Calculated properties

| Formula | Method | Al-S distance (new bond, first product) [angstrom] | Al-S Mayer BO (bond formed, product 1) | Hirshfeld partial charge on the Al atom of the first product [e] | Length of the newly formed H–Cl bond in the second product [angstrom] | Mayer bond index for the H-Cl bond formed in the second product |
|---|---|---|---|---|---|---|
| reaction of Al(CH3)2Cl with CH3SH to form Al(CH3S)(CH3)2 and HCl in the gas phase | ωB97X-D3(BJ) | 2.18 | 1.20 | 0.52 | 1.28 | 0.99 |